DFT results

Task: estimate the PBE+D3(BJ) result for a sheet of 2H-VS2 in P63/mmc (1 layer).
Answer: maximum spin magnetic moment on a single atom 0.858 Bohr magnetons

Q: What does PET-MAD-S 1.6 (machine-learned potential) give for Mg6Sb3As in Cm?
A: The formation energy is -0.55 eV/atom.

Q: What does r²SCAN give for an oxygen substitutional on nitrogen (ON) in CNTi2 in R-3m (substitution level 1/7)?
A: The ΔE_sub is -1.95 eV.

Task: estimate the PBEsol result for a two-dimensional (2D) nanosheet of S4TaW.
Answer: lattice constant a 3.232 Å, unit-cell parameter b 5.607 Å, average nearest-neighbor distance 2.415 Å, thickness excluding van der Waals radii 3.126 Å and mean interatomic distance between tantalum and its 6 nearest neighbouring atoms 2.443 Å

Task: estimate the r²SCAN result for C15 Al2Lu.
Answer: lattice constant a 7.708 Å
In the lab, it shows a = 7.742 Å (Cu2Mg type).

Task: estimate the PBEsol result for a (110) slab of Ag2AlCu2 in I4mm (d_slab = 4.2 Å).
Answer: average nearest-neighbor distance 2.513 Å, extent of the slab's atomic coordinates along the surface normal 2.424 Å and separation of the closest pair of atoms 2.436 Å

Task: estimate the HSE06 result for a (11-20) slab of MnS2Zn in P3m1 (d_slab = 7.7 Å) (remark: not the ground state; doubtful: the run may have ended in a false, metastable or unconverged electronic or spin state).
Answer: valence band maximum below the vacuum level 6.09 eV

Task: estimate the PBE result for a vanadium substitutional on tungsten in a sheet of S2W (doped with 25% vanadium, biaxially strained in-plane by +0.5%).
Answer: calculated largest spacing between adjacent energy levels near the Fermi level 1.430 eV and calculated occupied-unoccupied gap 0.000 eV